Calculated properties

ScMo5 (space group P4/mmm) was studied in HSE06, where its volume per atom equals 16.3 A^3/atom.
Within GFN1-xTB (tight binding), rhombohedral AsGa$_{3}$InP$_{3}$ (space group R3m, No. 160) is found to have a volume per atom of 23.4 A^3/atom.
Within SCAN, tetragonal AuPdTi (space group I4mm, No. 107) (-0.5% isotropic strain within the (110) plane) is found to have a volume per atom of 15.6 A^3/atom.
Within PET-OMat-S (machine-learned potential), full-Heusler AuBa$_{2}$Sb is found to have a volume per atom of 36.2 A^3/atom.